## Ni2GaP in P21/c
r2SCAN+rVV10 results
atomic volume: 12.3 Å3/atom

## Hf2TlC in P63/mmc
PET-OMAD-S (machine-learned potential) results
atomic volume: 17.4 Å3/atom

## MnCoSi2 in C2/m
MACE-MPA-0 (machine-learned potential) results
atomic volume: 10.4 Å3/atom

## ZrTiCuAu3 in Imm2
r2SCAN results
atomic volume: 17.1 Å3/atom